With BLYP+SOC, we obtain for Cs2ThI2Br4 (C2/m) (remark: doubtful: it includes the strain energy of another functional's geometry) an enthalpy of mixing ΔH_mix from the P-3m1 end members Cs2ThI6 and Cs2ThBr6 of -0.030 meV atom⁻¹.